First-principles data

[DFT-r2SCAN] CaMgIr (space group P-62m), 193Ir Mössbauer spectrum: mean isomer shift against Ir metal = 1.60 mm/s
[DFT-r2SCAN] Y₅Ir₁₉P₁₂ (space group P-62m, no. 189), Mössbauer hyperfine parameters of 193Ir: mean isomer shift against Ir metal = -0.82 mm/s
[DFT-r2SCAN] Ba₂Ir₂GaSn₃ (space group Cm, no. 8), Mössbauer hyperfine parameters of 193Ir: mean isomer shift against Ir metal = 0.04 mm/s
[DFT-r2SCAN] Ir₅Pt (space group Cmmm, no. 65), Mössbauer hyperfine parameters of 193Ir: mean isomer shift against Ir metal = -0.11 mm/s
[DFT-r2SCAN] Co₅RhIr₄ (space group P-1, no. 2), Mössbauer hyperfine parameters of 193Ir: mean isomer shift against Ir metal = 0.60 mm/s
[DFT-r2SCAN] Ir5BeGa4 (space group P4/mmm), 193Ir Mössbauer spectrum: mean isomer shift against Ir metal = -1.03 mm/s
[DFT-r2SCAN] Hf₆MoIr₅ (space group Cmmm, no. 65), Mössbauer hyperfine parameters of 193Ir: mean isomer shift against Ir metal = 1.31 mm/s
[DFT-r2SCAN] Ba₂Ir₂InSn₃ (space group Cm, no. 8), Mössbauer hyperfine parameters of 193Ir: mean isomer shift against Ir metal = -0.09 mm/s
[DFT-r2SCAN] Ir₃Ga (space group I4/mmm, no. 139), Mössbauer hyperfine parameters of 193Ir: mean isomer shift against Ir metal = -0.36 mm/s
[DFT-r2SCAN] Sc₂Ir₅InB₂ (space group P4/mbm, no. 127), Mössbauer hyperfine parameters of 193Ir: mean isomer shift against Ir metal = -0.29 mm/s
[DFT-r2SCAN] Y2HfIr4Si3 (space group P-4m2), 193Ir Mössbauer spectrum: mean isomer shift against Ir metal = 0.84 mm/s
[DFT-r2SCAN] NiIr₂Pt (space group Pmm2, no. 25), Mössbauer hyperfine parameters of 193Ir: mean isomer shift against Ir metal = 0.22 mm/s